## Ge(100)-(2×1), with one Br on each dimer atom, etch step (*Ge)2(*GeBr)GeBr + HBr(g) → (*Ge)(*GeBr)GeBr2 + *GeH (HBr breaking the Ge-Ge back bond), 1.28 nm² cell
HSE06-D3(BJ)//r2SCAN+rVV10 results
remark: r2SCAN+rVV10 missed its lab check on barriers; a higher saddle may lie on the way; a lower path may exist
E_act (adsorbed reactants → TS): 1.75 eV
transition state energy ETS referenced to the free reactants: 1.52 eV
back-reaction barrier: 1.05 eV
largest energy rise from any state to a later one on the reaction profile (overall barrier): 1.75 eV

## hydroxylated α-Al2O3(0001), with 15.3 bridging OH per nm², reaction O-H* + O-Hf(NEtMe)3* → (O)2Hf(NEtMe)2* + HNEtMe (later ligand exchange; following O-H* + Hf(NEtMe)4 → O-Hf(NEtMe)3* + HNEtMe; the grafted Hf is bonded to one O and two OH of the surface), 1.37 nm² cell
r2SCAN+rVV10 results
remark: this method missed its lab check on barriers
ΔE‡: 0.01 eV
energy barrier of the reverse surface reaction, from adsorbed products: 0.26 eV
ΔE‡_overall, largest rise from any state to a subsequent one, desorption step included: 1.02 eV

## Si(100)-(2×1) passivated with one Cl per dimer atom (two per dimer), etch step (*Ge)SiCl3 + Cl(g) → *Ge• + SiCl4(g) (Cl• breaking the last Si-Ge back bond, from the Si side; once the site has reacted with 2 Cl2; Ge in place of two of the site's Si neighbours), 1.18 nm² slab cell
HSE06-D3(BJ)//r2SCAN+rVV10 with a ωB97M-V cluster correction results
remark: r2SCAN+rVV10 missed its lab check on barriers; includes the strain of a crowded layer; semilocal DFT tends to lower or remove radicals' barriers
E(TS) − E(adsorbed state): 0.62 eV

## α-cristobalite SiO2(101) with 4.9 single silanols per nm², reaction O-H* + MgCp2 → O-Mg(C5H5)* + CpH (first ligand exchange), 1.63 nm² cell
HSE06-D3(BJ)//r2SCAN+rVV10 results
remark: r2SCAN+rVV10 missed its lab check on barriers
barrier height referenced to the adsorbed state: 0.42 eV
relative energy of the transition state (zero = separated reactants): -0.50 eV
energy barrier of the reverse surface reaction, from adsorbed products: 0.56 eV
ΔE‡_overall, largest rise from any state to a subsequent one, desorption step included: 0.64 eV

## TiN(111) capped with a complete NH layer in place of the next N layer, reaction N-H* + MoCl5 → N-MoCl4* + HCl, in-plane cell area 0.93 nm²
rev-vdW-DF2//r2SCAN+rVV10 results
remark: r2SCAN+rVV10 missed its lab check on barriers; a lower path may exist; crowded by its periodic images; the adsorbed molecule is an ion
surface reaction barrier starting from the adsorbed state: 1.56 eV

## hydroxylated m-ZrO2(001) with 7.5 bridging OH groups per nm², reaction O-H* + AlEt3 → O-AlEt2* + C2H6 (first ligand exchange), in-plane supercell area 1.07 nm²
HSE06-D3(BJ)//r2SCAN+rVV10 results
remark: r2SCAN+rVV10 missed its lab check on barriers
barrier height referenced to the adsorbed state: 0.34 eV
relative energy of the transition state (zero = separated reactants): -1.71 eV
energy barrier of the reverse surface reaction, from adsorbed products: 1.24 eV
ΔE‡_overall, largest rise from any state to a subsequent one, desorption step included: 0.37 eV

## bare W(110), reaction N2H4 → NH2* + NH2* (dissociative adsorption), 1.13 nm² cell
rev-vdW-DF2//r2SCAN+rVV10 results
remark: r2SCAN+rVV10 missed its lab check on barriers
barrier height referenced to the adsorbed state: 0.25 eV
relative energy of the transition state (zero = separated reactants): -1.59 eV
reverse barrier height Eb,rev: 2.43 eV

## MgSiO3 glass, reaction Si-O + NH3 → Si-NH2 + H-O of one molecule with one Si-O bond, for one 1.62 Å bond taken as typical, with O (coordinated to 1 Si and 3 Mg, at 80°, 128° and 139° to the bond) displaced from the attacked Si (4-fold coordinated by O)
rev-vdW-DF2 on r2SCAN+rVV10 geometries results
remark: barely checked against measurements; a learned potential made the glass; other bonds change too; probably about 0.2 eV too low, to judge by coupled cluster on molecules; the search is unsure in glasses with a metal; the highest of 3 saddles; includes the molecule's move from another atom, where it may react more easily
activation energy Ea from the lowest-energy pre-reaction state at the bond: 1.53 eV

## bare Cu(100), etch step SF6(g) → 2 F (each on 2 Cu) + SF4 (on 1 Cu), where the SF4 is held only through its F, with no bond from its S to the surface (SF6 breaking its S-F bond), 1.01 nm² cell
r2SCAN+rVV10 results
remark: not checked against measurements; a structure isn't fully relaxed
E(TS) − E(adsorbed state): 0.35 eV
apparent activation barrier relative to the separated reactants: 0.09 eV
transition-state energy relative to the final state, ETS − EFS: 2.73 eV
effective activation energy Ea,eff (largest uphill climb from any state to a later one): 0.35 eV

## GaN(10-10) with all top-layer Ga and N atoms singly terminated by OH and H, respectively, etch step *Ga + *OH + HCl(g) + H2O(g) → *Ga-Cl + H2O(g) + H2O(g) (HCl turning OH into H2O, with H2O as the proton's relay), A_cell = 0.99 nm²
rev-vdW-DF2//r2SCAN+rVV10 results
remark: not checked against measurements
activation barrier (from an intermediate): 0.29 eV
transition state energy ETS referenced to the free reactants: -0.90 eV
backward activation energy Ea,b (adsorbed products as reference): 0.44 eV
ΔE_overall (maximum of later-state minus earlier-state energy, incl. desorption): 0.80 eV

## amorphous Si3N4 with 4.3 NH2 and 4.3 NH per nm², reaction SiMe2Cl2 → SiC2H6Cl* + Cl* (SiMe2Cl2 = dichlorodimethylsilane), 1.16 nm² cell
ωB97M-V//r2SCAN+rVV10 results
remark: r2SCAN+rVV10 missed its lab check on barriers; its edge-sharing tetrahedra may be unusually reactive; one patch of a glass that a learned potential made; the slab has a lower form
surface reaction barrier starting from the adsorbed state: 0.90 eV
ΔETS (vs. separated reactants): 0.20 eV

## Si0.5Ge0.5(100) (2×1) reconstruction with one H on each atom of the dimers, etch step (*Ge)Ge(OH)3 + H2O(g) + H2O(g) → *GeH + Ge(OH)4(g) + H2O(g) (H2O breaking the last Ge-Ge back bond, with a second H2O as the proton's relay; once the site has reacted with 2 H2O), 1.22 nm² slab cell
RPBE//r2SCAN+rVV10 results
remark: r2SCAN+rVV10 missed its lab check on barriers; a higher saddle may lie on the way; a lower path may exist; one random arrangement of the alloy
E(TS) − E(adsorbed state): 1.77 eV
apparent activation barrier relative to the separated reactants: 1.25 eV
transition-state energy relative to the adsorbed products: 1.50 eV

## bare (10-10) surface of wurtzite ZnO, etch step CH3Cl(g) → CH3 (on 1 O) + Cl (on 2 Zn) (CH3Cl breaking its C-Cl bond), A_cell = 1.34 nm²
rev-vdW-DF2//r2SCAN+rVV10 results
remark: not checked against measurements
E_act (adsorbed reactants → TS): 1.16 eV
transition state energy ETS referenced to the free reactants: 0.51 eV
back-reaction barrier: 1.91 eV

## bare Mo(110), reaction MoO2Cl2 → MoOCl2* + O* at a full inhibitor layer of butylphosphonic acid (bound by BuPO3H2 → PC4H10O3* + ½ H2; 5.9 per nm²), 1.54 nm² cell
optB88-vdW//r2SCAN+rVV10 results
remark: not checked against measurements; a structure isn't fully relaxed; from a constrained structure, not a true saddle; its electronic state is in doubt; the adsorbed precursor is ionized, so this holds only at about one per cell; the inhibitors move aside, over an unknown barrier
surface reaction barrier starting from the adsorbed state: 5.64 eV

## clean Co(0001) surface, reaction Zr(NMe2)4 → C8H23N4Zr* + H* (by C-H scission; Zr(NMe2)4 = tetrakis(dimethylamido)zirconium), in-plane cell area 0.84 nm²
RPBE//r2SCAN+rVV10 results
remark: r2SCAN+rVV10 missed its lab check on barriers; crowded by its periodic images
surface reaction barrier starting from the adsorbed state: 0.76 eV
ΔETS (vs. separated reactants): 1.51 eV

## amorphous Ta2O5 with 4.7 OH per nm², reaction O-H* + Hf(MeCp)2Me2 → O-Hf(MeCp)Me2* + MeCpH (Hf(MeCp)2Me2 = dimethylbis(methylcyclopentadienyl)hafnium), 1.27 nm² cell
ωB97M-V//r2SCAN+rVV10 results
remark: r2SCAN+rVV10 missed its lab check on barriers; one patch of a glass that a learned potential made; the slab has a lower form
surface reaction barrier starting from the adsorbed state: 1.61 eV
ΔETS (vs. separated reactants): 0.07 eV

## amorphous SrTiO3, reaction Ti-O + H2O → Ti-OH + H-O of one molecule with one Ti-O bond, at one 1.8 Å bond picked for a low transition state, with the attacked Ti bonded to 5 O, and the leaving O to 1 Ti and 3 Sr at angles of 100°, 100° and 106° to the bond
rev-vdW-DF2 on r2SCAN+rVV10 geometries results
remark: barely checked against measurements; a learned potential made the glass; other bonds change too; probably about 0.2 eV too low, to judge by coupled cluster on molecules; the search is unsure in glasses with a metal; includes the molecule's move from another atom, where it may react more easily; the attacked bond doesn't fully break; a higher saddle may lie on the way
activation energy Ea from the lowest-energy pre-reaction state at the bond: 0.34 eV

## OH-terminated β-Ga2O3(010) with 5.8 terminal OH/nm² plus 5.8 bridging OH/nm², reaction O-H* + ZnCl2 → O-ZnCl* + HCl (first ligand exchange), in-plane supercell area 1.37 nm²
ωB97M-V//r2SCAN+rVV10 results
remark: r2SCAN+rVV10 missed its lab check on barriers; a higher saddle may lie on the way; a lower path may exist; the saddle covers only a later part of the step
ΔE‡ (from the start of the path): 1.20 eV
relative energy of the transition state (zero = separated reactants): -0.60 eV
energy barrier of the reverse surface reaction, from adsorbed products: 0.67 eV

## adsorbate-free Si(001)-(2×1) strained biaxially by −1.5% in the surface plane, reaction Bi (second layer) + Si (top layer) → Bi (top layer) + Si (second layer) (direct exchange between the top two layers; the two bonded atoms swap places directly, with no adatom or vacancy to help), in-plane supercell area 2.29 nm²
rev-vdW-DF2//r2SCAN+rVV10 results
remark: not checked against measurements
transition-state energy relative to an intermediate: 0.46 eV
reverse barrier height Eb,rev: 1.72 eV

## Si28B24N54C8H10 model of amorphous SiBCN with 8 at.% hydrogen, reaction Si-C + HF → Si-F + H-C of one molecule with one Si-C bond, at the bond with the most stable TS found
r2SCAN on r2SCAN+rVV10 geometries results
remark: barely checked against measurements; the glass is a bond-switching model; this glass's gap and easiest reactions may be those of defects; probably about 0.2 eV too low, to judge by coupled cluster on molecules; the molecule may have easier ways to react; the attacked bond doesn't fully break
activation energy Ea from the lowest-energy pre-reaction state at the bond: 0.19 eV

## amorphous HfO2 surface bearing 6.7 OH groups per nm², reaction Si(nPr)(OMe)3 → Si(nPr)(OMe)2* + OMe* (with further changes of bonds; Si(nPr)(OMe)3 = trimethoxy(propyl)silane), in-plane cell area 1.19 nm²
ωB97M-V//r2SCAN+rVV10 results
remark: r2SCAN+rVV10 missed its lab check on barriers; a lower path may exist; one patch of a glass that a learned potential made
surface reaction barrier starting from the adsorbed state: 0.97 eV
ΔETS (vs. separated reactants): -0.70 eV

## 4H-SiC(0001), with one H on each top Si atom, reaction Si-H* + HfCl4 → Si-HfCl3* + HCl, 0.98 nm² cell
r2SCAN+rVV10 results
remark: this method missed its lab check on barriers; on the hexagonally stacked one of this polytype's two terraces
surface reaction barrier starting from the adsorbed state: 2.82 eV
ΔETS (vs. separated reactants): 2.51 eV

## AlN(0001) with a mixed 3:1 NH2:NH3 termination, one group on every top Al atom, reaction N-H* + Hf(OiPr)4 → N-Hf(OiPr)3* + iPrOH (Hf(OiPr)4 = tetraisopropoxohafnium), in-plane cell area 1.00 nm²
optB88-vdW//r2SCAN+rVV10 results
remark: r2SCAN+rVV10 missed its lab check on barriers; a lower path may exist; crowded by its periodic images; the polar slab has an unscreened field
surface reaction barrier starting from the adsorbed state: 0.96 eV
ΔETS (vs. separated reactants): -0.66 eV